Compound; Symmetry; Case; Functional; Remark; Result
cubic diamond (C); -; (Be_C–O_C) defect complex, charge -2, atom: Be with 1 O at 1.59 Å and 3 C at 1.64 to 1.65 Å, part of the defect; r2SCAN ΔSCF; "such values missed their lab check, which had only other elements; one k-point can split like atoms by about 0.3 eV"; ΔE_B(Be 1s) relative to Be_C (q = -2) 1.71 eV
CuAu-I ordered InGaAs₂; -; (Be_Ga–S_As) defect complex, In and Ga in alternate (001) planes (the real alloy is mostly random), charge 0, atom: Be with 1 S at 2.31 Å and 3 As at 2.31 to 2.32 Å, part of the defect; HSE06 ΔSCF on r2SCAN geometries; "such values missed their lab check, which had only other elements; one k-point can split like atoms by about 0.3 eV"; ΔE_B(Be 1s) relative to Be_Ga (q = -1) 0.79 eV
ZB InP; -; (Be_In–Va_P) defect complex, charge 0, atom: Be with 3 P at 2.14 Å, part of the defect; PBEsol ΔSCF on r2SCAN geometries; "such values missed their lab check, which had only other elements; one k-point can split like atoms by about 0.3 eV"; ΔE_B(Be 1s) relative to Be_In (q = -1) 0.53 eV
4H-SiC; P6₃mc; (Be_Si–O_C) defect complex, 4H polytype, charge 0, on the C site with 4 Si at 1.88 to 1.90 Å and the Si site with 4 C at 1.88 to 1.89 Å, atom: Be with 3 C at 1.79 to 1.80 Å, part of the defect; PBEsol ΔSCF on r2SCAN geometries; such values missed their lab check, which had only other elements; ΔE_B(Be 1s) relative to Be_Si (q = -2) 1.43 eV